DFT results

Q: What does PBEsol0+SOC give for Cd2RbCsP2 [P4mm] (under biaxial strain of -0.8% in the (001) plane)?
A: The calculated bandgap is 1.84 eV.